Computed values

Formula & System & Theory & Remark & Result \\
\hline
Ge(111) surface with each topmost Ge atom bonded to one H atom & etch step (*Ge)3GeH + HF(g) + NH3(g) → (*Ge)3GeF + H2(g) + NH3(g) (HF replacing H, with NH3 as the proton's relay), simulation box with 1.25 nm² in-plane area & r²SCAN+rVV10 & - & TS imaginary frequency (lower bound) 612 cm⁻¹ \\
α-cristobalite SiO2(101) with 4.9 single silanols per nm² & etch step (*O)3Si(OCH3) + HCl(g) → (*O)2SiCl(OCH3) + *OH (HCl breaking the Si-O back bond), 1.63 nm² cell & r²SCAN+rVV10 & so low a frequency is only rough & TS imaginary frequency (lower bound) 94 cm⁻¹ \\
(2×1) Si(100) with one chlorine atom chemisorbed on each atom of the surface dimers & etch step (*Si)2(*SiCl)SiCl + MeOH(g) → (*Si)2(*SiCl)Si(OCH3) + HCl(g) (MeOH replacing Cl), simulation box with 1.18 nm² in-plane area & r²SCAN+rVV10 & so low a frequency is only rough & TS imaginary frequency (lower bound) 94 cm⁻¹ \\
clean amorphous InGaZnO4 surface & etch step COF2(g) → COF (on 1 Ga and 1 O) + F (on 2 Zn) (COF2 breaking its C-F bond), simulation box with 1.16 nm² in-plane area & r²SCAN+rVV10 & one patch of a glass that a learned potential made; the saddle covers only a later part of the step; so low a frequency is only rough & TS imaginary frequency (lower bound) 62 cm⁻¹ \\
β-Si3N4(0001) with 6.0 NH2 and 6.0 NH per nm² & etch step (*N)2SiF2 + HCOOH(g) → (*N)SiF2(OCHO) + *NH (HCOOH breaking the Si-N back bond; once the site has reacted with 1 HF; the site also has a dative bond to *NH2), 1.50 nm² cell & r²SCAN+rVV10 & so low a frequency is only rough & TS imaginary frequency (lower bound) 165 cm⁻¹ \\
Si0.5Ge0.5(100)-(2×1):H (one H per dimer atom) & etch step (*GeH)(*Si)2SiH + H2O(g) → (*Si)2SiH(OH) + *GeH2 (H2O breaking the Si-Ge dimer bond), reactant geometry at Si: r(Si–H) = 1.49, r(Si–Si) = 2.35 and 2.36, r(Si–Ge) = 2.46 Å, scissile bond 2.46 Å, A_cell = 1.22 nm² & r²SCAN+rVV10 & one random arrangement of the alloy; so low a frequency is only rough & TS imaginary frequency (lower bound) 182 cm⁻¹ \\
a-MoO3 surface (4.1 OH nm⁻²) representing the native oxide of molybdenum & reaction OH* + EtOH → OEt* + H2O (EtOH = ethanol), 1.46 nm² of surface per supercell & r²SCAN+rVV10 & one patch of a glass that a learned potential made & lower limit of the transition-state imaginary frequency 157 cm⁻¹; zero-point correction to the activation energy measured from the separated reactants -0.01 eV \\
pristine InP(110) & reaction SiH4(g) → SiH3* + H* (dissociative adsorption; SiH3 goes to the P atom and H to the In atom) at two top atoms that surface each other across a trough (bare In and bare P), simulation box cross-sectional area: 1.47 nm2 & r²SCAN+rVV10 & so low a frequency is only rough & TS imaginary frequency (lower bound) 141 cm⁻¹ \\